formula, space group, system, method, remark, result
AlN, P63mc, "ordered alloy with B on 1 of 6 Al sites, wurtzite structure, neutral Al5BN6 cell of symmetry P31m, in tension along [0001], other stresses relaxed", DFT (r2SCAN), -, volumetric strain at a tensile strain of 1% 0.6 %; volumetric strain at a tensile strain of 2.5% 1.6 %; volumetric strain at a tensile strain of 5% 3.3 %; volumetric strain at a tensile strain of 6.2% 4.2 %; volumetric strain at a tensile strain of 7.5% 5.2 %; volumetric strain at a tensile strain of 8.1% 5.6 %
InP, F-43m, "uniaxial tension along [100] superimposed on a constant hydrostatic pressure of 4 GPa, other stress components relaxed, stress and strain relative to the hydrostatic state", DFT (r2SCAN), -, volumetric strain at a tensile strain of 15% 4.2 %; volumetric strain at a tensile strain of 17.5% 5.1 %; volumetric strain at a tensile strain of 20% 6.1 %; volumetric strain at a tensile strain of 22.5% 7.2 %; volumetric strain at a tensile strain of 25% 8.3 %
C, Fd-3m, "(111)[1-10] shear loading, all other σij = 0", DFT (r2SCAN), -, relative volume change at 21% shear strain 1.3 %; relative volume change at 24.5% shear strain 1.8 %; relative volume change at 28% shear strain 2.2 %; relative volume change at 29% shear strain 2.4 %; relative volume change at 29.8% shear strain 2.5 %; relative volume change at 30.6% shear strain 2.8 %
Cu, Fm-3m, "uniaxial tension along [111] superimposed on a constant hydrostatic pressure of 8 GPa, other stress components relaxed, stress and strain relative to the hydrostatic state", DFT (r2SCAN), -, volumetric strain at a tensile strain of 1% 0.5 %; volumetric strain at a tensile strain of 2.5% 1.2 %; volumetric strain at a tensile strain of 5% 2.6 %; volumetric strain at a tensile strain of 7.5% 4.2 %; volumetric strain at a tensile strain of 10% 5.8 %
GaN, P63mc, "wurtzite structure, in shear on (11-22) along [-1-123], other stresses relaxed", DFT (r2SCAN), -, relative volume change at 21% shear strain -1.0 %; relative volume change at 24.5% shear strain -1.6 %; relative volume change at 28% shear strain -2.2 %; relative volume change at 29.8% shear strain -2.6 %; relative volume change at 31.5% shear strain -3.1 %
Ru, Fm-3m, "tensile axis ∥ [100], all other σij = 0", DFT (r2SCAN), past the first instability in r2SCAN, volumetric strain at a tensile strain of 7.5% 3.1 %; volumetric strain at a tensile strain of 10% 4.3 %; volumetric strain at a tensile strain of 12.5% 5.6 %; volumetric strain at a tensile strain of 15% 7.1 %; volumetric strain at a tensile strain of 17.5% 8.3 %; volumetric strain at a tensile strain of 20% 9.6 %
Ta, Im-3m, "(112)[11-1] shear loading, all other σij = 0", DFT (r2SCAN), -, relative volume change at 11.4% shear strain 0.4 %; relative volume change at 12.2% shear strain 0.5 %; relative volume change at 14% shear strain 0.7 %; relative volume change at 17.5% shear strain 1.1 %; relative volume change at 21% shear strain 1.5 %; relative volume change at 24.5% shear strain 1.9 %
Si, Fd-3m, "under a constant hydrostatic pressure of 4 GPa, in shear on (111) along [11-2], other stresses relaxed, stress and strain counted from the hydrostatic state", DFT (r2SCAN), -, relative volume change at 1.4% shear strain 0.0 %; relative volume change at 3.5% shear strain 0.0 %; relative volume change at 7% shear strain -0.1 %; relative volume change at 10.5% shear strain -0.3 %; relative volume change at 14% shear strain -0.6 %; relative volume change at 17.5% shear strain -1.1 %
Al, Fm-3m, "in compression along [111], other stresses relaxed", DFT (r2SCAN), past the first instability in r2SCAN, ΔV/V0 at a compressive strain of 14% -0.5 %; ΔV/V0 at a compressive strain of 15% 0.6 %; ΔV/V0 at a compressive strain of 16% 2.0 %
TiN, Fm-3m, "tensile axis ∥ [110], all other σij = 0", DFT (r2SCAN), past the first instability in r2SCAN, volumetric strain at a tensile strain of 30% 17.2 %; volumetric strain at a tensile strain of 32.5% 19.0 %; volumetric strain at a tensile strain of 35% 21.0 %; volumetric strain at a tensile strain of 37.5% 23.0 %; volumetric strain at a tensile strain of 40% 25.2 %; volumetric strain at a tensile strain of 42.5% 27.3 %
Ge, Fd-3m, "in shear on (001) along [100], other stresses relaxed", DFT (r2SCAN), -, relative volume change at 1.4% shear strain 0.0 %; relative volume change at 3.5% shear strain 0.0 %; relative volume change at 7% shear strain 0.2 %; relative volume change at 10.5% shear strain 0.4 %; relative volume change at 14% shear strain 0.6 %; relative volume change at 17.5% shear strain 0.6 %
WSi2, I4/mmm, "C11b structure, in shear on (011) along [100], other stresses relaxed", DFT (r2SCAN), past the first instability in r2SCAN, relative volume change at 17.5% shear strain 3.3 %; relative volume change at 19.2% shear strain 4.2 %; relative volume change at 21% shear strain 5.2 %
ZrN, Fm-3m, "in shear on (111) along [11-2], other stresses relaxed", DFT (r2SCAN), past the first instability in r2SCAN, relative volume change at 28% shear strain 6.3 %; relative volume change at 31.5% shear strain 7.8 %; relative volume change at 35% shear strain 9.5 %; relative volume change at 38.5% shear strain 11.6 %; relative volume change at 42% shear strain 13.8 %; relative volume change at 45.5% shear strain 16.4 %
CoSi2, Fm-3m, "fluorite-type structure, in shear on (001) along [110], other stresses relaxed", DFT (r2SCAN), the structure may change to another form before the highest stress; past the first instability in r2SCAN, relative volume change at 14.9% shear strain 0.7 %; relative volume change at 15.8% shear strain 0.9 %; relative volume change at 17.5% shear strain 1.0 %; relative volume change at 21% shear strain 1.4 %; relative volume change at 24.5% shear strain 1.9 %; relative volume change at 28% shear strain 2.5 %
Ir, Fm-3m, "stretched along [100] with all other stress components relaxed to a constant 2 GPa hydrostatic tension, stress and strain in excess of their hydrostatic values", DFT (r2SCAN), past the first instability in r2SCAN, volumetric strain at a tensile strain of 27.5% 14.0 %; volumetric strain at a tensile strain of 30% 15.4 %
Si3N4, P63/m, "β-Si3N4 type, strained along the (10-10) normal, no transverse cell relaxation", DFT (r2SCAN), -, volumetric strain at a tensile strain of 24% 24.0 %